DFT results

Calculations on Cs2TeAt6 (space group I4/mmm, tetragonal) with PET-MAD-S 1.6 (machine-learned potential) yield a V/N of 52.5 Å^3/atom.
Calculations on Au5Cu (space group P-62m, hexagonal) with SevenNet-l3i5 (machine-learned potential) yield a V/N of 17.3 Å^3/atom.